Computed values

- tetragonal (P42/nmc) ZrO2 with Gd on 12.5% of the cation sites and compensating vacancies on 3.12% of the O sites, clamped to the polar phase's (001) plane at 0% biaxial strain, in its own lowest orientation, one quasi-random Zr28Gd4O62 cell: DFT (PBEsol) (remark: not checked against measurements; the tetragonal cell is distorted, and is tetragonal only on average) pseudocubic lattice parameter, shortest axis 5.099 Å, median of the three pseudocubic lattice parameters 5.118 Å, longest edge of the pseudocubic cell 5.279 Å
- N₂H₄ on the (110) surface of molybdenum precovered with 8.0 oxygen atoms per nm², slab cell with a surface area of 1.12 nm²: rev-vdW-DF2 minimum bond length from adsorbed-species nitrogen to surface molybdenum 2.31 Å, adsorbate N–H bond length 1.03 Å, internal N-N bond length of the adsorbate 1.47 Å
- otherwise H-covered Si(001)-2×1, band of the scissor of SiH2 bonded to C and Ge (one mode per cell) at the reacting site after the step SiH3CH3(g) → SiH2CH3* + H* (at the two atoms of one dimer (bare Ge and bare Ge)), 2.4 nm² cell: DFT (PBEsol) (remark: not checked against measurements; the product may have lower forms; rough, from few k-points) sum of the two in-plane components of the infrared intensity per cell 65 km/mol
- bare W(110), reaction Ru(EtCp)(NC4H4) → C11H12NRu* + H* (by C-H scission; Ru(EtCp)(NC4H4) = (ethylcyclopentadienyl)(pyrrolyl)ruthenium), 1.13 nm² cell, gas at 10 Pa: transition-state theory on rev-vdW-DF2//r²SCAN+rVV10 (remark: this method missed its lab check on sticking probabilities; with estimated vibrations) log10 of the backward rate constant (s⁻¹) at 250 °C 6.1, log10 of the fraction of impinging molecules that react at 250 °C 0.0
- amorphous In-Ga-Zn oxide (In:Ga:Zn = 1:3:6), Ga atom (neighbours O at 1.85, 1.88 and 1.96 Å; H at 1.55 Å; nearest metal Zn at 2.75 Å; 1.55 Å from the defect) at an O vacancy holding two H (charge 0; as two H on metals; the missing O was bonded to 1 Ga and 3 Zn; nearest metals Zn at 2.0 Å, Zn at 2.1 Å, Ga at 2.6 Å, Zn at 2.8 Å and Zn at 3.3 Å): LAK on r²SCAN geometries (remark: such values missed their lab check; a learned potential made the glass) C_Q (e²qQ/h) of ⁷¹Ga 30.8 MHz, EFG tensor asymmetry 0.82
- layered hexagonal (held flat) GaN with B on 16.7% of the cation sites, clamped to the wurtzite phase's (0001) plane at +2% biaxial strain, one quasi-random Ga40B8N48 cell: HSE06 on r²SCAN+rVV10 geometries (remark: not checked against measurements) valence band maximum relative to that of the wurtzite film, aligned at the anions 0.16 eV, conduction-band minimum (CBM) position vs. that of the WZ film, with energies lined up at the anions -0.18 eV
- α-cristobalite SiO2(101) with 4.9 single silanols per nm², O atom (in a molecule with no bond to the surface; bonded to H and C; accepting an H bond from O, donating an H bond to O) of intact adsorbed acetylacetone (enol), coverage 0.61 per nm²: r²SCAN+rVV10 O–H bond length 1.03 Å, O–C bond length 1.33 Å, H-bond distance as acceptor, measured to the H on the donor O 1.80 Å, r(H···O) as hydrogen-bond donor 1.49 Å, height relative to the topmost heavy atom of the surface before adsorption 1.7 Å
- gas-phase reaction Al(CH3)3 + Si(OH)(NH2)3 → Al(OSi(NH2)3)(CH3)2 + CH4, second reactant: a molecular model of a silanol on nitride; surface modeled: silicon nitride: ωB97M-V//ωB97X-D3(BJ) (remark: not checked against measurements; the new group bends back onto the metal, which a surface may not allow) 298 K reaction enthalpy -207.7 kJ/mol, ΔG of reaction at 100 °C and 1 bar -187.4 kJ/mol, ΔG of reaction at 200 °C and 1 bar -181.9 kJ/mol, ΔG of reaction at 300 °C and 1 bar -176.1 kJ/mol, ΔG of reaction at 400 °C and 1 bar -170.3 kJ/mol
- H_O in a-InGaZnO₄ (cooling rate 270 K/ps), charge state +1, H–Zn bonds 1.78 and 1.85 Å, H–In bond 2.28 Å, shortest H–O distance 2.83 Å: r2SCAN meta-GGA (remark: a learned potential made the glass; this method's wavenumbers just missed their lab check) ω_max of H (harmonic) 1148 cm-1, net charge on H by Bader partitioning -0.48 e
- Sc+Ta co-substituted HfO₂ with the tetragonal P42/nmc structure (cation-site fractions: 6.25% Sc, 6.25% Ta), 0 GPa, Hf₂₈Sc₂Ta₂O₆₄ quasirandom supercell, single configuration: r²SCAN+rVV10 (remark: not checked against measurements) pseudocubic lattice parameter, shortest axis 5.042 Å, median of the three pseudocubic lattice parameters 5.045 Å, longest edge of the pseudocubic cell 5.176 Å
- the reaction CHCHCCH* → CHCHC* + CH* on Rh(211): RPBE//rev-vdW-DF2 (remark: not checked against measurements) reaction energy at infinite separation of the adsorbed species -0.61 eV
- amorphous InGaZnO_x (In/Ga/Zn molar ratio 4/1/1), O atom (bonded to 2 In and 1 Ga; to 2 In, 1 Ga and 1 Zn without the defect; 2.82 Å from the defect) at an O vacancy (charge +2; the missing O was bonded to 2 In, 1 Ga and 1 Zn; nearest metals Ga at 2.3 Å, In at 2.3 Å, In at 2.5 Å, Zn at 2.7 Å and In at 3.6 Å): HSE06 on r²SCAN geometries (remark: such values missed their lab check; a learned potential made the glass; includes a lasting rearrangement of the glass) ¹⁷O C_Q 5.07 MHz
- individual silver atom adsorbed on TiN(111) with a full oxygen adlayer continuing the nitrogen sublattice: rev-vdW-DF2 (remark: the same calculation in r2SCAN+rVV10 missed its lab check on barriers; an idealized termination) adatom migration barrier for hopping in the most favorable direction 0.050 eV
- Cl_O in amorphous In-Ga oxide (In:Ga = 1:5), charge +1, as a chloride ion, with Cl bonded to Ga at 2.33 Å, Ga at 2.36 Å, Ga at 2.62 Å: r2SCAN meta-GGA (remark: a learned potential made the glass) maximum harmonic wavenumber ν̃_max of the defect atoms, host held fixed 305 cm-1, QTAIM charge of that Cl atom -0.61 e
- Ca2Pd2Ag (Immm), r2SCAN structure, axes a < b < c: LAK ρ₀λ product along a (constant mean free path approximation) 15.8 ×10⁻¹⁶ Ω m², product of bulk resistivity and electron mean free path for current along b, with constant mean free path 15.8 ×10⁻¹⁶ Ω m², ρλ along the c axis at constant λ 20.9 ×10⁻¹⁶ Ω m², product of bulk resistivity and electron mean free path ρ0λ (constant λ, conductivity averaged over directions) 17.2 ×10⁻¹⁶ Ω m²
- the aqueous cleavage of the B-N bond of B(OH)2-NHSiH3 (a cluster model of SiBN) by acid hydrolysis with H3O⁺, 3 further explicit waters, etchant at 1 mol/L, associative path: LC-ωPBE-D3(BJ)/SMD//B3LYP-D4 (remark: this method missed its lab check) maximum Gibbs energy rise from the reactants or any minimum to a later transition state at 25 °C 55.0 kJ/mol, decadic logarithm of the Eyring–Polanyi rate per bond in s⁻¹ at 25 °C with etchant at 1 mol dm⁻³ 3.2
- gas-phase dissociative ionization e⁻ + GeMe3(OAc) → GeMe2(OAc) + CH3⁺ + 2 e⁻: PBE0-D3(BJ)//ωB97X-D3(BJ) (remark: not checked against measurements) 0 K thermochemical threshold energy 13.38 eV
- amorphous InGaZnO_x (In/Ga/Zn molar ratio 3/1/1), In atom (neighbours O at 2.02, 2.11, 2.19 and 2.19 Å; H at 1.91 Å; nearest metal In at 3.04 Å; 1.91 Å from the defect) at interstitial H (charge -1; as H on metal; nearest metals In at 1.9 Å, In at 1.9 Å, Ga at 2.7 Å, Zn at 3.0 Å and Zn at 3.0 Å): HSE06 ΔSCF on r²SCAN geometries (remark: not checked against measurements; a learned potential made the glass; usually not the lowest form at this charge; includes a lasting rearrangement of the glass; without the cell's charged background, about 0.2 eV higher per unit of positive charge) EB(In 3d) − ⟨EB(In 3d, defect-free film)⟩ 0.07 eV
- isolated Kr⁰–Xe⁰ atom pair, minimum-energy electronic state among those found: scalar-relativistic r²SCAN energy of the HOMO with the atoms 1.3 Å apart -2.63 eV, energy of the HOMO with the atoms 1.4 Å apart -2.78 eV, energy of the HOMO with the atoms 1.5 Å apart -2.75 eV, energy of the HOMO with the atoms 1.6 Å apart -2.70 eV, energy of the HOMO with the atoms 1.8 Å apart -2.64 eV, energy of the HOMO with the atoms 2 Å apart -3.47 eV
- SiH(CH₃)₃ + N₂H₄ → Si(CH₃)₃(NHNH₂) + H₂ (gas-phase protonolysis): transition-state theory with Eckart tunneling on ωB97M-V//ωB97X-D3(BJ) (remark: this method missed its lab check on rates) log10 of the high-pressure-limit rate constant (cm³ molecule⁻¹ s⁻¹) at 100 °C -37.0, log10 of the high-pressure-limit rate constant (cm³ molecule⁻¹ s⁻¹) at 200 °C -32.2, log10 of the high-pressure-limit rate constant (cm³ molecule⁻¹ s⁻¹) at 300 °C -29.0, log10 of the high-pressure-limit rate constant (cm³ molecule⁻¹ s⁻¹) at 400 °C -26.7
- single interstitial Ge atom in a-SiO₂, charge state q = +3, electron chemical potential at midgap, average over the cells' most stable sites: r²SCAN+rVV10 on r²SCAN geometries (remark: not checked against measurements; a learned potential made the glass; charge or spin leaves the guest in some cells) incorporation energy with respect to bulk Ge 8.18 eV, solution energy with a gas-phase Ge atom as reference 4.12 eV
- (0001)-oriented α-Al₂O₃ with a hydroxylated surface (15.3 bridging OH sites/nm²), band of the symmetric Mo-F stretch of F bonded to Mo (mixed with the bend of OH bonded to two Al; one mode per cell) at the reacting site after the step O-H* + O-MoF5* → (O)2MoF4* + HF (earlier: MoF6 binds at O-H and loses F as HF), 1.4 nm² per periodic cell: rev-vdW-DF2 (remark: the product may have lower forms) ⟨d⟩ of the stretching bonds 1.895 Å
- RhCl3 adsorbed on Si-terminated MnP-type RhSi(011) (axes b < a < c): RPBE//rev-vdW-DF2 (remark: the same calculation in rev-vdW-DF2 missed its lab check on binding energies; some starts fell apart, so it may be short-lived) free energy of adsorption with harmonic vibrational contributions at 200 °C and 10 Pa -1.94 eV, free energy of adsorption with harmonic vibrational contributions at 300 °C and 10 Pa -1.66 eV, free energy of adsorption with harmonic vibrational contributions at 400 °C and 10 Pa -1.38 eV
- HfO₂(1̄11) (monoclinic, fluorinated, F coverage 18.3 nm⁻²), C atom (bonded to 3 H and C) of intact adsorbed EtSH, θ = 0.76 nm⁻²: PBEsol ΔSCF on r²SCAN+rVV10 geometries (remark: not checked against measurements; the surface is metastable, as it has a lower form; a bond of the surface opens) C 1s BE shift referenced to C with 3 H and one C as bonded neighbours in ethanethiol vapour 0.09 eV